Computed values

Calculations on PbSiGe₂ (space group P3m1) with GGA-PBE yield a volume of 27 Å³/atom.

With r²SCAN, we obtain for the (010) surface of Pd2GeSi (space group P21/m) (5.2 Å film) (remark: doubtful) a density of states within about 0.2 eV of the Fermi level of 0.403 states/eV per atom.

With r²SCAN, we obtain for a gallium-for-zinc substitution (next to 3 Sn and 7 Zn) in Zn₃Sn (space group Pmmn) (4.17% Ga) (remark: doubtful: the cells may differ in a second way, such as a distortion that only some of them made, so their differences needn't come from the stated change) a density of states within about 0.4 eV of the Fermi level of 0.320 states/eV per atom.

With GGA-PBE, we obtain for a (110) film of MnSb₄ (about 8 Å thick) a lattice constant a of 5.787 Å, a lattice constant b of 6.389 Å, a mean distance to the nearest neighbour of 2.698 Å and a height between the outermost atoms of 7.278 Å.